{"formula": "interstitial hydrogen near the SiO2-on-Si0.5Ge0.5(001) interface, Si0.5Ge0.5 strained to Si", "case": "4.0 Å into the Si0.5Ge0.5 from interface 2, 2 Si neighbours at charge +1, 1 Si at charge -1", "xc": "r2SCAN", "remark": "one site in one model; shallow levels aren't counted; its depth differs with its charge", "thermodynamically stable charge state for EF at the Si0.5Ge0.5 valence band maximum [e]": 1, "stable charge q at the Si0.5Ge0.5 conduction-band edge Fermi level position [e]": -1}
{"formula": "reaction MoH2Cp2* → MoHCp2* + H* on Si-terminated tetragonal MoSi2(112) precovered with 3.0 (Cp) per nm²", "case": "surface cell area 1.65 nm²", "xc": "RPBE//rev-vdW-DF2", "remark": "the search may have missed a lower arrangement of the layer; any barrier to entering the layer is left out", "energy of the activated complex relative to the reactant in the gas phase [eV]": 2.22}
{"formula": "Ti3SiC2 (titanium carbosilicide)", "sg": "P6_3/mmc", "case": "vacancy-mediated Au diffusion, on the Si sublattice, in a pair with one Si vacancy", "xc": "PBEsol on r²SCAN geometries", "remark": "not checked against measurements; activation energies built on it missed their lab check", "migration barrier within the (001) plane [eV]": 0.66, "energy of the highest solute–vacancy exchange transition state above the lowest-energy solute–vacancy pair [eV]": 0.26}
{"formula": "a-InZnO (In:Zn = 1:5)", "case": "O atom (bonded to 4 Zn; 3.54 Å from the defect) at an O vacancy holding one H (charge +1; as H on metal; the missing O was bonded to 1 In and 3 Zn; nearest metals Zn at 2.1 Å, Zn at 2.2 Å, Zn at 2.4 Å, In at 2.4 Å and Zn at 3.1 Å)", "xc": "r2SCAN", "remark": "such values missed their lab check; a learned potential made the glass; the sign means little, as η is near 1", "¹⁷O C_Q [MHz]": 2.01, "asymmetry ηQ of the quadrupole coupling tensor": 0.97}
{"formula": "aminated monoclinic HfO2(001), with 3.8 bridging NH2 and 3.8 bridging OH per nm²", "case": "recoil ejection of H from the surface, kick along the outward normal to the H atom, which has 1 H-N bond to the surface and is outermost, 1.06 nm² cell at 0 K", "xc": "PBEsol on r²SCAN geometries", "remark": "not checked against measurements", "rigid dissociation energy for loss of neutral H (no atoms relaxed) [eV]": 5.36}
{"formula": "Sb_W in a-W2C", "case": "averaged over sites", "xc": "PBEsol on r²SCAN geometries", "remark": "not checked against measurements; a learned potential made the glass; only 1 site gave a value; sites were chosen for an easy hop of the host's atom", "Em (hop into adjacent W vacancy) [eV]": 0.70, "excess activation energy of vacancy-mediated hopping over W's own (hop barrier difference less vacancy binding) [eV]": 0.30}
{"formula": "a-InZnO (In:Zn = 2:1)", "case": "O atom (neighbours Zn at 2.13 Å (which has 4 O), In at 2.16 Å (6 O), In at 2.16 Å (5 O), In at 2.24 Å (6 O); 1.73 Å from the defect) at an O vacancy (charge +2; the missing O was bonded to 3 In and 1 Zn; nearest metals Zn at 2.0 Å, In at 2.4 Å, In at 2.5 Å, In at 2.6 Å and In at 3.3 Å), 1 eV smearing, energy calibration from the experimental ZnO peak position", "xc": "r²SCAN with half a core hole", "remark": "not checked against measurements; a learned potential made the glass", "O K-edge absorption cross section at the 1st of 2 peaks [Mb]": 1.29, "O K-edge absorption cross section at the 2nd of 2 peaks [Mb]": 0.86}
{"formula": "amorphous In2O3", "case": "In atom (bonded to 5 O; to 7 O without the defect; 2.32 Å from the defect) at an O vacancy (charge 0; the missing O was bonded to 4 In; nearest metals In at 2.0 Å, In at 2.1 Å, In at 2.3 Å, In at 2.8 Å and In at 3.4 Å)", "xc": "r2SCAN", "remark": "such values missed their lab check, which had only other elements; a learned potential made the glass; the structure isn't a minimum in HSE06; it may ionize in a larger cell", "¹¹⁵In C_Q [MHz]": -211, "asymmetry ηQ of the quadrupole coupling tensor": 0.48}
{"formula": "the aqueous cleavage of the Si-N bond of SiF3-NHSiF3 (a cluster model of silicon nitride) by water", "case": "3 further explicit waters, in pure water, associative path", "xc": "r²SCAN-D4/SMD//B3LYP-D4", "remark": "this method missed its lab check; ωB97M-V's Si-N barriers are far below those from measured etch rates", "Gibbs free energy of activation ΔG‡ at 25 °C for the greatest climb from the reactants or any previously reached minimum [kJ/mol]": 29.3, "log10 of the per-bond transition state theory rate in s⁻¹ at 25 °C in pure H2O": 7.7}
{"formula": "H-covered Ge(001)-2×1", "case": "reaction SiH3CH3(g) + H* → SiH2CH3* + H2(g) (exchange with a surface group; the two bonds swap partners) at a surface Sn atom next to Ge, 2.56 nm² cell", "xc": "ωB97M-V//r²SCAN+rVV10 with a CCSD(T) cluster correction", "remark": "not checked against measurements; a lower path may exist", "barrier height referenced to the adsorbed state [eV]": 2.42, "energy of the transition state above the separated reactants [eV]": 2.10, "reverse barrier from the adsorbed products [eV]": 2.52, "overall energy barrier including desorption (largest rise from any state to a later one) [eV]": 2.42}
{"formula": "elementary step SiH3Cl* → SiH2Cl* + H* on RuSi(110) (CsCl structure, Ru/Si termination) precovered with 7.2 Cl nm⁻²", "case": "surface cell area 0.97 nm²", "xc": "rev-vdW-DF2", "remark": "this method missed its lab check on clean surfaces' barriers; the layer rearranges into a higher form than its reference, and a lower one may exist; the surface itself rearranges", "transition-state energy relative to the adsorbed reactant [eV]": 0.33}
{"formula": "gaseous ZnEt(CF3)", "case": "name: ethyl(trifluoromethyl)zinc", "xc": "binary-encounter-Bethe (BEB) theory on G0W0 levels//ωB97X-D3(BJ)", "remark": "not checked against measurements", "100 eV total electron ionisation (EI) cross-section [Å²]": 13.8, "200 eV total electron ionisation (EI) cross-section [Å²]": 12.2, "500 eV total electron ionisation (EI) cross-section [Å²]": 7.95, "1000 eV total electron ionisation (EI) cross-section [Å²]": 5.09}
{"formula": "Ru(0001) (clean)", "case": "band of the umbrella of CH3 bonded to three Ru (2 modes per cell) at the reacting site before the step AlMe2* → AlMe* + Me* (earlier: AlMe3 monomer dissociates at its bond to Me), cell area 1.0 nm²", "xc": "rev-vdW-DF2", "remark": "such values missed their lab check in r2SCAN+rVV10; one Me had left the Al atom beforehand, which the equation doesn't show; other bonds also changed, which the equation doesn't show", "intensity-weighted average harmonic wavenumber [1/cm]": 1156}
{"formula": "2×1-reconstructed clean Si(001) surface at +3.0% biaxial in-plane strain", "case": "neutral S atom on Si's site, 2.51 nm² surface cell", "xc": "r²SCAN+rVV10", "remark": "a bare dimer is flat rather than buckled in some state; on this stretched face a flat dimer may be lower; the dopant has lost some of that site's bonds; the reference's carrier lies at the surface, so it depends on that one's depth", "mean host–S bond length for substitutional S in the ninth atomic layer [angstrom]": 2.38}
{"formula": "a-InGaO (In:Ga = 1:2)", "case": "O atom (neighbours Ga at 1.85 Å (which has 5 O), Ga at 1.91 Å (6 O), In at 2.07 Å (6 O)), non-defective cell, melt-quench realization 1, spectrum broadened by 1 eV, photon energies calibrated using the experimental ZnO peak", "xc": "r²SCAN with half a core hole", "remark": "not checked against measurements; a learned potential made the glass", "O K-edge absorption cross section at the 1st of 3 peaks [Mb]": 0.83, "O K-edge absorption cross section at the 2nd of 3 peaks [Mb]": 1.04, "oxygen K-edge X-ray absorption cross section at peak 3 of 3 [Mb]": 0.50}
{"formula": "CH3C(CH)CH adsorbed on Al/Cu-terminated θ-CuAl2(101)", "xc": "RPBE//rev-vdW-DF2", "remark": "the same calculation in rev-vdW-DF2 missed its lab check; the surface itself rearranges", "formation energy referenced to gas-phase CH4 and H2 [eV]": 5.18}
{"formula": "dimerized Si(100) (2×1) with a single Cl chemisorbed on every dimer atom", "case": "one impact of a neutral 75 eV Ar atom, normal incidence, aimed 0.1 Å from the middle of the widest gap between the top atoms, path passing 1.90 Å from Si 1.2 Å below the top and 0.15 Å from Si 2.5 Å below the top, slab at 0 K", "xc": "r²SCAN molecular dynamics", "remark": "the slab is thin for this impact; one trajectory, not a mean", "maximum depth d_max of Ar below the topmost host atom (negative above it) [angstrom]": 3.92}
{"formula": "MFM capacitor of tetragonal (P4mm) PbZr0.5Ti0.5O3 (001) with its Ni-terminated NiAl(001) top and bottom electrodes shorted", "case": "17 cation planes thick, ending in (Zr,Ti)O2, ordered alloy, CsCl-type NiAl strained to fit the film, abrupt single-domain model", "xc": "r²SCAN+rVV10", "remark": "not checked against measurements; carriers spilled into the film in r2SCAN+rVV10, so barriers and fields reflect a pinned band edge, not the interface", "out-of-plane electric field E_film (negative if opposed to the polarization P) [MV/cm]": -4.2}
{"formula": "sapphire (aluminium oxide)", "case": "Cl–Zr complex (ClO–ZrAl), charge 0, spin 1, about C1 symmetry, nucleus: Zr with 5 O at 2.11 to 2.31 Å and 1 Cl at 2.35 Å, part of the defect and with the most spin", "xc": "PBEsol on HSE06 geometries", "remark": "not checked against measurements; the ground state is unsure", "quadrupolar coupling constant of ⁹¹Zr [MHz]": 52.6}
{"formula": "1,5-cyclooctadiene adsorbed as an adlayer on Ir(100)", "case": "1.86 nm² cell, cod: 1,5-cyclooctadiene", "xc": "r²SCAN+rVV10//rev-vdW-DF2", "remark": "not checked against measurements; at best metastable in rev-vdW-DF2; a forced packing, past saturation", "E_ads per adsorbate at 4.8 nm⁻² (average, negative = bound) [eV]": 0.28}
{"formula": "a-GaZnO (Ga:Zn = 1:2)", "case": "Ga atom (bonded to 4 O; 3.43 Å from the defect) at interstitial H (charge -1; as H on metal; nearest metals Zn at 1.6 Å, Ga at 2.9 Å, Zn at 3.0 Å, Zn at 3.2 Å and Ga at 3.4 Å)", "xc": "r2SCAN", "remark": "such values missed their lab check; a learned potential made the glass; usually not the lowest form at this charge", "⁷¹Ga quadrupolar coupling constant C_Q [MHz]": 13.0, "asymmetry ηQ of the quadrupole coupling tensor": 0.43}
{"formula": "transfer of one hydrogen atom from CH3OH* to the surface, leaving CH2OH*, on Mo(110) initially covered with 2.3 EtCp groups/nm²", "case": "surface cell area 1.75 nm²", "xc": "harmonic transition-state theory on r²SCAN+rVV10//rev-vdW-DF2", "remark": "the same calculation in rev-vdW-DF2 missed its lab check on clean surfaces' barriers; any barrier to entering the layer is left out", "log10 of the unblocked reaction probability per gas-surface encounter at 300 °C (no blocking by the layer)": -5.3}
{"formula": "gas-phase dissociative electron attachment e⁻ + Sc(NEtMe)2(OH) → Sc(NEtMe)(OH)⁻ (rearranged) + NEtMe", "xc": "B2GP-PLYP-D3(BJ)//ωB97X-D3(BJ)", "remark": "not checked against measurements", "thermochemical threshold at 0 K [eV]": 3.16}
{"formula": "a-InZnO (In:Zn = 1:2)", "case": "Zn atom (bonded to 5 O; to 4 O without the defect; 2.34 Å from the defect) at interstitial H (charge +1; as a hydroxyl; nearest metals Zn at 2.3 Å, Zn at 2.5 Å, In at 2.7 Å, In at 2.7 Å and In at 2.7 Å)", "xc": "r2SCAN", "remark": "not checked against measurements; a learned potential made the glass; without the cell's charged background, about 0.2 eV higher per unit of positive charge; with the core hole its sign may differ", "initial-state Zn 1s core-level binding energy shift relative to the Zn average in the defect-free film [eV]": -0.01, "Zn 1s binding energy shift without final-state effects, relative to the same atom in the absence of the defect [eV]": 0.28}
{"formula": "a-SiO2 at a surface coverage of 4.1 OH/nm²", "case": "reaction (O)2ZrCl2* + H2O → (O)2ZrCl(OH)* + HCl (co-reactant's ligand exchange; following O-H* + ZrCl4 → O-ZrCl3* + HCl and then O-H* + O-ZrCl3* → (O)2ZrCl2* + HCl; the grafted Zr is bonded to two O and one OH of the surface), 1.45 nm² supercell", "xc": "RPBE//r²SCAN+rVV10", "remark": "not checked against measurements; includes a rearrangement of the surface; one patch of a glass that a learned potential made", "initial-state adsorption energy ΔE_ads (negative if energetically favourable) [eV]": -0.89}
{"formula": "hexagonal gallium mononitride", "case": "Fe interstitial defect (Fe_i), spin state with total moment 4 μB for defect charge +2 and 3 μB for defect charge +1", "xc": "HISS + one-dimensional multiphonon theory with HSE06 coupling", "remark": "other routes probably dominate; depends on where the coupling is taken; such values missed their lab check badly, and real capture can be far faster", "electron capture cross-section σn at 300 K via direct multiphonon emission, defect charge q = +2 before capture [cm²]": 9.3e-20}
{"formula": "the aqueous cleavage of the Ta-O bond of TaO(OH)2-OTaO(OH)2 (a cluster model of Ta2O5) by HO2⁻ (keeping its O-O bond)", "case": "3 further explicit waters, etchant at 1 mol/L, a path on which the metal first binds the new group", "xc": "ωB97M-V/SMD//B3LYP-D4", "remark": "this method missed its lab check; includes the metal's uptake of water; the metal may hold too few waters; forms with a further bridge, which can be much lower, were left out", "electronic energy change on forming the reactant complex from the isolated reactants [kJ/mol]": -200.5, "electronic energy of TS1 (Ta–O bond formation) relative to the isolated reactants [kJ/mol]": -195.3, "IM2 electronic energy vs. isolated reactants (non-water ligand added to metal, target bond unbroken) [kJ/mol]": -234.3, "TS3 electronic energy (H transfer, vs. free reactants) [kJ/mol]": -230.2}
{"formula": "surface-hydroxylated m-ZrO2(-111) (4.5 OH_br/nm²)", "case": "O atom (bonded to C and Hf; accepting an H bond from O; one of 2 alike) of intact adsorbed Hf(OMe)4, surface coverage 0.75 nm⁻²", "xc": "r²SCAN ΔSCF on r²SCAN+rVV10 geometries", "remark": "not checked against measurements; a bond of the surface opens", "binding-energy shift ΔEb of the O 1s photoemission peak, with O attached to C and Hf in gaseous hafnium(IV) methoxide as the reference [eV]": -1.20, "initial-state part of the O 1s shift (relative to O bonded to C and Hf in gaseous Hf(OMe)4) [eV]": -0.01, "final-state (screening) part of the O 1s shift (relative to O bonded to C and Hf in gaseous Hf(OMe)4) [eV]": -1.19}
{"formula": "zinc-blende ZnSe", "sg": "F-43m", "case": "vacancy–vacancy complex (VSe–VSe), ground-state structure at each charge state q", "xc": "r2SCAN", "remark": "the pair may not be bound; not checked against measurements", "ε(2+/4+) − Ev [eV]": 0.11, "d(ET − EV)/dp, +4/+2 level [meV/GPa]": -155, "pressure coefficient of the (+4/+2) transition level relative to the conduction band, as depth below the CBM [meV/GPa]": 221}
{"formula": "dimerized Ge(100)-(2×1) with one terminal Ge-Br bond per dimer atom", "case": "etch step (*Ge)2(*GeBr)GeBr + HF(g) → (*Ge)2GeBrF + *GeHBr (HF breaking the Ge-Ge dimer bond), 1.28 nm² surface cell", "xc": "transition-state theory on RPBE//r²SCAN+rVV10", "remark": "r2SCAN+rVV10 missed its lab check on barriers", "common logarithm of the rate in s⁻¹ per empty site for crossing the barrier from the gas at 1 Torr and 25 °C": -32.2, "common logarithm of the rate in s⁻¹ per empty site for crossing the barrier from the gas at 1 Torr and 250 °C": -17.2, "common logarithm of the rate in s⁻¹ per empty site for crossing the barrier from the gas at 1 Torr and 600 °C": -9.0}
{"formula": "reaction RhCp(CO)2* → Rh(CO)2* + (Cp)* on Rh(100)", "xc": "rev-vdW-DF2", "remark": "this method puts whole depositions too far uphill; an adsorbate's ring lies on the surface, and has nearly left its metal", "energy change of the surface reaction, each species adsorbed on its own [eV]": -0.82}
{"formula": "solid La(C9H19N2)(C5Me5)2 (C9H19N2 has SMILES CCC(=NC(C)C)[N-]C(C)C)", "case": "hypothetical molecular crystal isostructural with its yttrium counterpart, space group P21/c, 4 formula units per primitive cell", "xc": "r²SCAN-D4//rev-vdW-DF2", "remark": "the same calculation in rev-vdW-DF2 missed its lab check on differences between like compounds", "static sublimation energy without vibrational contributions [kJ/mol]": 130.8, "heat of sublimation at 298 K (approximated as static energy − 2RT) [kJ/mol]": 125.8, "D4 dispersion contribution to the static sublimation energy [kJ/mol]": 93.9}